Calculated properties

Calculations on Ti substituting for Zr in Zr2IrCo in P4/mmm (1 in 16) with DFT-r2SCAN (remark: not the ground state) yield a substitution energy of 0.15 eV.
With OFR2, we obtain for P substituting for As in UCu2As2 in P-3m1 (1 in 18) (remark: doubtful: it includes the strain energy of another functional's geometry) a substitution energy of -0.41 eV.
With DFT-PBEsol, we obtain for a chromium dopant on a tantalum site (Cr_{Ta}) in WC-type tantalum(III) nitride (sublattice concentration 1/18) a substitution energy of 1.94 eV.
With DFT-r2SCAN, we obtain for a selenium dopant on a lithium site (Se_{Li}) in α-dilithium oxide (sublattice concentration 1/16) a substitution energy of 5.50 eV.
Calculations on a nickel dopant on a titanium site (Ni_{Ti}) in rutile titanium(IV) oxide (sublattice concentration 1/16) with DFT-r2SCAN yield a substitution energy of 8.07 eV.
Calculations on As substituting for S (next to 6 Mg) in Mg6CdZnS8 in P4/mmm (1 in 16) with DFT-PBEsol yield a substitution energy of 3.21 eV.
With SOGGA, we obtain for Ti substituting for Ta in TaRhNiZn in I-4m2 (1 in 8) (remark: doubtful: it includes the strain energy of another functional's geometry) a substitution energy of -0.81 eV.
Calculations on Sc substituting for Ti in TiAgZn6 in P4/mmm (1 in 4) with DFT-PBEsol yield a substitution energy of -0.40 eV.
With r2SCAN+rVV10, we obtain for Fe substituting for Cr in CrHfCN in Cm (1 in 8) (remark: doubtful: it includes the strain energy of another functional's geometry) a substitution energy of 2.32 eV.
Calculations on a tin dopant on a silicon site (Sn_{Si}) in distrontium silicate (Sr2SiO4) in No. 70 (sublattice concentration 1/6) with DFT-HSE06 yield a substitution energy of 5.39 eV.
With r2SCAN+rVV10, we obtain for a titanium dopant on a tin site (Ti_{Sn}) (6-fold site) in tritin tetraoxide (Sn3O4) in No. 14 (sublattice concentration 1/12) a substitution energy of -4.05 eV.
With DFT-HSE06, we obtain for Se substituting for Te in Hf2Te3 in R-3 (1 in 18) (remark: doubtful: it includes the strain energy of another functional's geometry) a substitution energy of -0.67 eV.